Simulation summary

At the DFT (r2SCAN) level, a (10-10) slab of NiGe (nickel monogermanide) (P6/mmm, no. 191) (NSP calculation) shows a specific surface energy of 1.13 J/m2. At the r2SCAN+rVV10 level, a (001) slab of Bi2PbTe2Se2 (Pnma, no. 62) shows a specific surface energy of 0.32 J/m2. According to DFT (r2SCAN), the (10-14) surface of AgGa3 (R-3m) has a specific surface energy of 0.49 J/m2. According to DFT (r2SCAN), a (105) slab of neodymium nickel antimonide (NdNi2Sb2) (I4/mmm, no. 139) (NSP calculation) has a specific surface energy of 0.63 J/m2. At the DFT (r2SCAN) level, the (112) surface of YPaO4 (I41/amd) shows a specific surface energy of 0.95 J/m2. At the DFT (r2SCAN) level, a (01-18) slab of sodium yttrium scandium sulfide (Na2YScS4) (R-3m, no. 166) shows a specific surface energy of 0.47 J/m2. At the DFT (r2SCAN) level, a (11-1) slab of La2O4 (C2/m, no. 12) shows a specific surface energy of 0.72 J/m2. At the DFT (r2SCAN) level, a (113) slab of scandium aluminum germanide (Sc3Al8Ge) (Pmmm, no. 47) shows a specific surface energy of 1.13 J/m2.